Crystal	Space group	System	Method	Remark	Result
Ge3Sb4	No. 215	-	r2SCAN+rVV10	-	total magnetic moment per atom 0.00 Bohr magnetons per atom
MgB2C2	No. 64	-	HSE06	-	theoretical smallest valence-to-conduction band separation at the same k-point 2.00 eV
HgIn2SnAs4	I-42m	(114) surface	r2SCAN+rVV10	-	γ_surf 0.68 J/m^2
Pa2GeS	P4/mmm	-	r2SCAN, quasi-harmonic to first order	-	r²SCAN orientation-averaged coefficient of linear thermal expansion at room temperature 6.9 ×10⁻⁶ K⁻¹; r2SCAN average linear TEC in the range 300–1000 K 7.7 ×10⁻⁶ K⁻¹; r2SCAN Grüneisen parameter γ at room temperature 1.43; αV BT (300 K, r²SCAN) 2.50 MPa/K
LuNiO2	P21/m	-	r2SCAN+U	the magnetic order is undecided	total magnetic moment per atom 0.25 Bohr magnetons per atom
HfV2O5	No. 63	-	r2SCAN+U	-	theoretical band gap Eg 1.70 eV
ZnHfRuO6	No. 33	-	r²SCAN	-	cell volume per atom 12.7 Å³ per atom
GeVO(PO4)	No. 2	-	r2SCAN+U	-	spin-spiral energy gain over the lowest collinear state 0.0 meV per magnetic atom; deviation from collinearity of the nearest mutually rotated spins in the spin spiral 0.00 °; spin-spiral twist rate q 0 ° per nm
Mo5N6	P63/mcm	-	r2SCAN+rVV10	-	total magnetic moment per atom 0.00 Bohr magnetons per atom
Sc3NbFe6Al2	No. 156	-	r²SCAN	-	maximum atomic magnetic moment μ_max 2.40 μ_B; spontaneous magnetization 0.01 T; absolute value of the spin polarization at EF 12 %
NaNi4O8	C2/m	-	r2SCAN+DMFT at 600 K	-	magnetic-ion share of the DMFT DOS at the gap edge where that share is smaller (0 if gapless or if a wide band sets the gap) 12 %
Rb8Ag2WS8	No. 5	(110) surface	r²SCAN	may be polar	γ_surf 0.20 J/m^2
SrNiHf2O6	I4/mmm	-	r2SCAN+U	-	cell volume per atom 13.8 Å³ per atom
SnSe7	No. 1	-	r2SCAN+rVV10	-	cell volume per atom 29.0 Å³ per atom
NaFeO3	No. 167	-	r²SCAN	-	density 4.19 g/cc; energy above the lowest-energy combination of other phases 159 meV per atom; crystal binding energy relative to isolated atoms 4.19 eV/atom; electronic DOS g(EF) 0.30 per eV per atom
AlSi3	No. 51	-	r²SCAN	-	density 2.41 g/cc; energy above the lowest-energy combination of other phases 25 meV per atom; crystal binding energy relative to isolated atoms 4.37 eV/atom; electronic DOS g(EF) 0.11 per eV per atom
NbAsO3	No. 71	-	r2SCAN+rVV10	-	total magnetic moment per atom 0.00 Bohr magnetons per atom
mercury selenide (HgSe)	No. 62	-	r2SCAN+rVV10	-	total magnetic moment per atom 0.00 Bohr magnetons per atom
Sr2YCoO5	No. 2	-	r2SCAN+U	-	cell volume per atom 13.2 Å³ per atom
Ir5Bi	P4/nmm	-	r²SCAN	-	enthalpy of formation 0.04 eV/atom
AuHfTiO5	No. 60	-	HSE06	-	theoretical smallest valence-to-conduction band separation at the same k-point 2.79 eV; density 8.25 g/cc
FeRhGa2	I4/mmm	j: 0.65, double counting: fixed, bands: r2scan, kelvin: 600	r2SCAN+DMFT at 600 K with J = 0.65 eV and a fixed double counting, paramagnetic	-	DMFT gap in the paramagnetic phase 0.0 eV; largest screened local moment along one axis from paramagnetic DMFT 0.94 μ_B; max. local √⟨m_z²⟩ (DMFT) 1.87 μ_B
strontium hexafluorotitanate (SrTiF6)	No. 132	-	HSE06	-	theoretical smallest valence-to-conduction band separation at the same k-point 6.90 eV
Gd2IrO5	No. 130	-	r2SCAN+rVV10	-	density 9.57 g/cc; energy above the lowest-energy combination of other phases 37 meV per atom; crystal binding energy relative to isolated atoms 6.52 eV/atom; electronic DOS g(EF) 0.23 per eV per atom